Calculations on Pmn21 Cu2ZnSiS4(010)/Fm-3m LiI(110), lattice match 2 with r2SCAN+rVV10 yield a work of separation of 0.520 J/m², a shortest distance across of 2.48 Å and an interface dipole of 0.389 eV. With r2SCAN+rVV10, we obtain for Fm-3m Cu(111)/R-3 CaSnO3(0001) a shortest distance across of 2.71 Å and an interface dipole of 3.02 eV. Calculations on monolayer InSe supported on Ti(0001) with r2SCAN+rVV10 with HSE06 band edges (remark: the sheet didn't stay whole; this method failed a lab check: a barrier's change between two contacts, against spectra) yield an electron barrier of 1.03 eV and a hole barrier of 1.38 eV. With r2SCAN+rVV10, we obtain for Pm-3m LaB6(111)/R-3m Sb2Te3(0001) a shortest distance across of 2.73 Å and an interface dipole of -0.233 eV. With r2SCAN+rVV10, we obtain for P-6m2 MoP(10-10)/P42/mnm FeGa3(001) (remark: this method failed a lab check: work of separation) a work of separation of 2.25 J/m². Calculations on F-43m ScPtSb(110)/P42/nmc ZrO2(100) with r2SCAN+rVV10 yield a work of separation of 1.50 J/m², a shortest distance across of 1.99 Å and an interface dipole of 0.783 eV. Calculations on P42/mnm SnO2(110) on Fmmm Cs2P3(111), lattice match 3 with r2SCAN+rVV10 with HSE06 band edges yield a valence offset (film less substrate) of -2.93 eV and a conduction offset (film less substrate) of -1.47 eV. Calculations on Pmmn Cu3Ge(100)/Fm-3m Pb(110), lattice match 2 with r2SCAN+rVV10 yield a work of separation of 1.23 J/m², a shortest distance across of 2.64 Å and a contact potential of 1.07 eV. With r2SCAN+rVV10, we obtain for Fm-3m PbTe(110)/R-3m CaCN2(01-12) a work of separation of 0.414 J/m², a shortest distance across of 2.62 Å and an interface dipole of 0.578 eV. With r2SCAN+rVV10, we obtain for Pm-3m ThTe(110)/P63/mmc CuScO2(11-20) a shortest distance across of 2.46 Å and an interface dipole of 0.769 eV. With r2SCAN+rVV10, we obtain for Imma Ca3GeO(110)/Pnma SrY2O4(100) a work of separation of 1.21 J/m², a shortest distance across of 2.38 Å and an interface dipole of 2.01 eV. Calculations on P4/mmm MnPt(110) on a C2/c Bi2Se3O10(100) substrate with r2SCAN+rVV10 with HSE06 band edges (remark: this method failed a lab check: a barrier's change between two metals on one substrate) yield an electron barrier of 2.73 eV and a hole barrier of 1.96 eV.